cubic MgNi<sub>2</sub>Sb (Fm-3m, No. 225), (110) surface, t<sub>film</sub> = 6.5 Å by PBEsol -> surface energy γ 0.99 J/m²
orthorhombic W<sub>5</sub>Ag (Cmmm, No. 65), (010) surface, t<sub>film</sub> = 13.9 Å by EAM (force field) -> surface energy γ 3.35 J/m²
LiNbO3-type magnesium metatitanate (R3c, No. 161), (11-20) surface, t<sub>film</sub> = 10.1 Å by LDA+U -> surface energy γ 1.83 J/m²
CeSiO4 (I41/amd), (110) surface, 9.9 Å film by r2SCAN -> surface energy γ 1.06 J/m²